Simulation summary

## CaSn2S5 in Pmmn, isolated sheet, 2 layers
N12 results
calculated smallest direct gap: 1.351 eV

## D019 WIr3, Ru_W, 1 in 6
WC results
remark: doubtful: it includes the strain energy of another functional's geometry
substitution energy: 1.7 eV

## La4Ti2N4TeS3 in Amm2
r2SCAN meta-GGA results
volume: 19 Å³ per atom

## Sc3Zr2Co2, (001)-oriented slab, about 15 Å thick (on the ordered crystal's own axes), with Lu for the outermost Sc
rev-vdW-DF2 results
work function: 2.6 eV

## La3Pd2Ag in R-3c, (11-20) facet, 11.5 Å film
SevenNet-0 (machine-learned potential) results
surface energy: 0.6 J/m²

## AuCu4 in Immm, (010) facet, 3.5 Å film
r2SCAN+D4 results
remark: doubtful
density of states within about 0.2 eV of the Fermi level: 0.314 states/eV per atom

## In3AlAs2Sb2 in Cm, Ge substituting for Sb (site 1 of 4), 1 in 8
optPBE-vdW results
remark: doubtful: it includes the strain energy of another functional's geometry
substitution energy: 0.7 eV

## β-PtO2 in Pnnm, (001) surface, 7.9 Å film
r2SCAN meta-GGA results
surface energy: 2.7 J/m²